Calculated properties

formula & symmetry & system & theory & remark & result & expt. \\
\hline
N2 S1 Zr2 & Immm & - & DFT-PBEsol & - & ρ 4.817 g/cm³; ⟨d$_{NN}$⟩ 2.236 Å; lattice constant a 3.530 Å; unit-cell edge length b 4.125 Å; lattice parameter c 11.48 Å; ⟨d⟩ from the Zr site to its 4 NNs 2.136 Å & - \\
CsLuTi2O6 & P4/mmm & - & DFT-PBE & - & ρ 6.728 g/cm³; ⟨d$_{NN}$⟩ 2.106 Å; lattice constant a 3.984 Å; lattice parameter c 7.769 Å; ⟨d⟩ from the Lu site to its 12 NNs 2.638 Å & - \\
Fe3NiSi & P213 & +2.4% biaxial strain in the (001) plane & DFT-PBEsol & - & ρ 7.564 g/cm³; ⟨d$_{NN}$⟩ 2.366 Å; d$_{min}$(Fe–first shell) 2.410 Å; largest Fe–ligand distance in the first coordination shell 2.651 Å; strain perpendicular to the (001) plane -2.085 % & - \\
ordered Hf$_{0.375}$Ti$_{0.625}$N & P4mm & - & DFT-PBE & - & ρ 8.751 g/cm³; ⟨d$_{NN}$⟩ 2.117 Å; lattice constant a 4.384 Å; lattice parameter c 8.756 Å & - \\
ordered GaSe$_{0.25}$S$_{0.75}$ & Pm & - & DFT-PBEsol & - & ρ 4.094 g/cm³; ⟨d$_{NN}$⟩ 2.338 Å; unit-cell edge length b 3.679 Å; lattice parameter c 9.280 Å; conventional-cell β 90.73 deg; ⟨d⟩ from the Ga site to its 4 NNs 2.381 Å & - \\
Mn1 Ni1 O4 Pd2 & C2/m & - & DFT-PBE & - & ρ 7.216 g/cm³; ⟨d$_{NN}$⟩ 1.961 Å; lattice constant a 12.25 Å; unit-cell edge length b 2.910 Å; lattice parameter c 5.096 Å; conventional-cell β 98.40 deg & - \\
LiInSe2 & R-3m & - & DFT-PBEsol & - & ρ 5.502 g/cm³; ⟨d$_{NN}$⟩ 2.758 Å; lattice constant a 3.896 Å; lattice parameter c 19.26 Å; ⟨d⟩ from the In site to its 6 NNs 2.752 Å & LiInSe2 (orthorhombic, Pna21): density = 4.47 g/cm³ \\
ordered Ta$_{0.5}$Nb$_{0.5}$Cr$_2$ & F-43m & (001) plane strained biaxially by -1% & DFT-PBEsol & - & ρ 9.998 g/cm³; ⟨d$_{NN}$⟩ 2.541 Å; d$_{min}$(Nb–first shell) 2.821 Å; largest Nb–ligand distance in the first coordination shell 2.962 Å; strain perpendicular to the (001) plane 1.212 % & - \\
rock-salt InN & Fm-3m & - & DFT-PBEsol & - & ρ 8.509 g/cm³; lattice constant a 4.650 Å & InN (wurtzite, P63mc): density = 6.78 g/cm³ \\
Pb1 S2 Sb1 & P6$_3$/mmc & - & DFT-r2SCAN & - & ρ 5.965 g/cm³; ⟨d$_{NN}$⟩ 2.765 Å; lattice constant a 3.735 Å; lattice parameter c 18.12 Å; ⟨d⟩ from the Sb site to its 6 NNs 2.740 Å & - \\
Ge1 O8 Si2 Zr1 & P3m1 & - & DFT-r2SCAN & - & ρ 2.304 g/cm³; ⟨d$_{NN}$⟩ 1.655 Å; lattice constant a 5.565 Å; lattice parameter c 9.351 Å; ⟨d⟩ from the Zr site to its 4 NNs 1.929 Å & - \\
As2 Mn1 Ni1 S6 & C2 & - & rev-vdW-DF2 & - & ρ 4.059 g/cm³; ⟨d$_{NN}$⟩ 2.308 Å; lattice constant a 6.124 Å; unit-cell edge length b 10.52 Å; lattice parameter c 6.142 Å; conventional-cell β 109.5 deg & - \\
Nb1 O4 Ru1 & I-4m2 & - & DFT-PBEsol & - & ρ 6.081 g/cm³; ⟨d$_{NN}$⟩ 1.991 Å; lattice constant a 3.966 Å; lattice parameter c 8.958 Å; ⟨d⟩ from the Ru site to its 6 NNs 2.029 Å & - \\
Cu6P3As & R-3m & - & DFT-PBEsol & doubtful & ρ 5.869 g/cm³ & - \\
Co1 Ir1 & P-3m1 & - & DFT-PBEsol & - & ρ 16.59 g/cm³; ⟨d$_{NN}$⟩ 2.518 Å; lattice constant a 2.647 Å; lattice parameter c 16.57 Å; ⟨d⟩ from the Co site to its 12 NNs 2.559 Å & - \\
Ge3Sn & P-4m2 & - & DFT-PBE & - & ρ 5.195 g/cm³; ⟨d$_{NN}$⟩ 2.566 Å; lattice constant a 4.231 Å; lattice parameter c 6.010 Å; ⟨d⟩ from the Sn site to its 4 NNs 2.656 Å & - \\
As1 B2 Sb1 & P-4m2 & - & DFT-r2SCAN & - & ρ 5.706 g/cm³; ⟨d$_{NN}$⟩ 2.149 Å; lattice constant a 3.549 Å; lattice parameter c 5.043 Å; ⟨d⟩ from the Sb site to its 4 NNs 2.238 Å & - \\
D03 LaMg$_3$ & - & - & DFT-r2SCAN & - & ρ 3.351 g/cm³; ⟨d$_{NN}$⟩ 3.242 Å; lattice constant a 7.488 Å; ⟨d⟩ from the Mg site to its 8 NNs 3.242 Å & a = 7.49 Å (DO3) \\
Sn2RuTaO6 & Fm-3m & - & DFT-PBEsol & - & ρ 8.192 g/cm³; ⟨d$_{NN}$⟩ 2.145 Å; lattice constant a 7.932 Å; ⟨d⟩ from the Ru site to its 6 NNs 1.987 Å & - \\
SrCaSn2O6 & Imm2 & - & DFT-r2SCAN & - & ρ 5.902 g/cm³; ⟨d$_{NN}$⟩ 2.128 Å; lattice constant a 5.696 Å; unit-cell edge length b 7.990 Å; lattice parameter c 5.701 Å; ⟨d⟩ from the Sn site to its 6 NNs 2.061 Å & - \\
Co1 Ga1 O3 & Pm-3m & - & DFT-PBEsol & - & ρ 6.064 g/cm³; ⟨d$_{NN}$⟩ 1.973 Å; lattice constant a 3.644 Å; ⟨d⟩ from the Ga site to its 12 NNs 2.577 Å & - \\
cubic perovskite PbSnO3 & Pm-3m & - & DFT-PBE & doubtful & ρ 8.811 g/cm³; ⟨d$_{NN}$⟩ 2.236 Å; ⟨d⟩ from the Sn site to its 6 NNs 2.065 Å & PbSnO3 (phase not stated): density = 8.1 g/cm³ \\
wurtzite AlSb & P63mc & - & DFT-PBE & - & ρ 4.098 g/cm³; ⟨d$_{NN}$⟩ 2.692 Å; lattice constant a 4.389 Å; lattice parameter c 7.227 Å; ⟨d⟩ from the Sb site to its 4 NNs 2.695 Å & AlSb (cubic, F-43m): density = 4.26 g/cm³ (298 K) \\
N3 Sc2 Y1 & P-3m1 & - & DFT-PBE & - & ρ 4.857 g/cm³; ⟨d$_{NN}$⟩ 2.311 Å; lattice constant a 3.290 Å; lattice parameter c 8.054 Å; ⟨d⟩ from the Y site to its 6 NNs 2.388 Å & - \\
Pt1 Se4 Ti1 & P2/m & - & PBE+D3(BJ) & - & ρ 7.452 g/cm³; ⟨d$_{NN}$⟩ 2.539 Å; lattice constant a 5.658 Å; unit-cell edge length b 3.642 Å; lattice parameter c 6.045 Å; conventional-cell β 91.64 deg & - \\
Ge1 N4 Sn2 & R3m & - & DFT-PBEsol & - & ρ 7.150 g/cm³; ⟨d$_{NN}$⟩ 2.015 Å; lattice constant a 6.228 Å; lattice parameter c 15.19 Å; avg. 1NN shell distance (Sn site) 2.144 Å & - \\
In1 Na1 O8 W2 & P2 & - & DFT (LDA) & - & ρ 7.425 g/cm³; ⟨d$_{NN}$⟩ 1.896 Å & In1 Na1 O8 W2 (P2/c): density = 7.01 g/cm³ (single crystal) \\
Al2 Ga3 N6 Y1 & P3m1 & - & DFT-PBE & - & ρ 4.880 g/cm³; ⟨d$_{NN}$⟩ 1.965 Å; lattice constant a 3.268 Å; lattice parameter c 16.04 Å; ⟨d⟩ from the Y site to its 4 NNs 2.179 Å & - \\
ordered Ba$_{0.5}$Ca$_{0.5}$H$_2$ & Pmn2$_1$ & - & DFT-PBEsol & - & ρ 3.470 g/cm³; ⟨d$_{NN}$⟩ 2.379 Å; lattice constant a 3.845 Å; unit-cell edge length b 6.335 Å; ⟨d⟩ from the Ba site to its 9 NNs 2.653 Å & - \\
zinc-blende InSb & F-43m & - & DFT-PBEsol & - & ρ 5.665 g/cm³; ⟨d$_{NN}$⟩ 2.824 Å; lattice constant a 6.522 Å; ⟨d⟩ from the In site to its 4 NNs 2.824 Å & density = 5.775 g/cm³ (298 K), a = 6.48 Å (300 K) \\
Hf3 Sn1 Te8 & P-3m1 & - & PBE+D3(BJ) & - & ρ 7.899 g/cm³; ⟨d$_{NN}$⟩ 2.891 Å; lattice constant a 3.942 Å; lattice parameter c 26.16 Å; ⟨d⟩ from the Te site to its 3 NNs 2.891 Å & - \\
TiTa2NbO8 & Imm2 & - & DFT-PBEsol & - & ρ 7.669 g/cm³; ⟨d$_{NN}$⟩ 2.001 Å; lattice constant a 6.768 Å; unit-cell edge length b 6.854 Å; lattice parameter c 5.889 Å; ⟨d⟩ from the Ti site to its 6 NNs 2.001 Å & - \\